At the r2SCAN level, the Pt-Al-Cu compound PtAlCu2 [#119] shows an average DOS within approximately ±0.2 eV of the Fermi level of 0.320 states/eV per atom, an average Fermi velocity of 8.319 10⁵ m/s, a G_VRH of 55.61 GPa, an E_Hill of 151.5 GPa, a C11 of 224.9 GPa and a C12 of 150.1 GPa. At the rev-vdW-DF2 level, NbAl [I41/amd] shows an average DOS within approximately ±0.2 eV of the Fermi level of 0.557 states/eV per atom and an average Fermi velocity of 4.290 10⁵ m/s. At the LDA level, CsCl-type TiRu shows an average DOS within approximately ±0.2 eV of the Fermi level of 0.265 states/eV per atom, an average Fermi velocity of 7.308 10⁵ m/s, a ħω_p (directional average) of 5.087 eV and a (ρλ)_avg over directions of 13.84 10⁻¹⁶ Ω m². According to r2SCAN, rock-salt niobium monocarbide (uniaxial strain ε = -0.75% along [001]) has an average DOS within approximately ±0.2 eV of the Fermi level of 0.353 states/eV per atom, an average Fermi velocity of 8.470 10⁵ m/s, a ħω_p (directional average) of 7.689 eV, an in-plane Drude plasma frequency of 7.665 eV, a Drude plasma energy ħω_p along the c axis of 7.736 eV and a (ρλ)_avg over directions of 7.143 10⁻¹⁶ Ω m².